Calculations on a N antisite on the Si site in β-silicon nitride (spin magnetic moments of 1 and 0 μB in charge states 0 and -1, respectively, metastable in charge state 0) with DD-r²SCAN yield a transition level above valence band (0/-1) of 2.33 eV and a transition level below conduction band (0/-1) of 4.62 eV.
With r²SCAN+rVV10, we obtain for Sb adatom defect on a suspended 1T-HfSe<sub>2</sub> monolayer (remark: such values missed their lab check) a transition level above valence band (+2/+1) of 0.01 eV, a transition level below conduction band (+2/+1) of 0.94 eV, a transition level relative to the vacuum level (+2/+1) of -5.88 eV, a transition level above valence band (+1/0) of 0.58 eV, a transition level below conduction band (+1/0) of 0.37 eV and a transition level relative to the vacuum level (+1/0) of -5.32 eV.
With DFT-HSE06, we obtain for Rh substituting for Mo in free-standing monolayer 2H-MoSe<sub>2</sub> (remark: such values missed their lab check) a transition level above valence band (0/-1) of 1.50 eV, a transition level below conduction band (0/-1) of 0.48 eV and a transition level relative to the vacuum level (0/-1) of -4.23 eV.
With G0W0 from r²SCAN + r²SCAN relaxation energies, we obtain for a substitutional Cu impurity at the Ga site in gallium nitride (remark: less sure for a partly filled d or f shell; the host's gap may be too narrow; a doubtful quasiparticle; not converged with the cell's size; not checked against measurements) a transition level above valence band (-1/-2) of 3.23 eV.